Simulation summary

Y4In2O (P21/m), P substituting for O, 1 in 4 | HSE06 | DOS near EF (about ±0.4 eV): 0.465 states/eV per atom
GaPO2S2 (P1, #1), As-on-P substitution, 1-in-6 replacement | PBEsol | substitutional energy: 2.38 eV